1. MgGeN2 in P3m1, (11-20) surface, 9.6 Å film: HSE06+D3(BJ) ionization potential (IP) 5.62 eV
2. MoS₂ (molybdenum disulphide), two-dimensional structure: rSCAN ionization potential (IP) 6.18 eV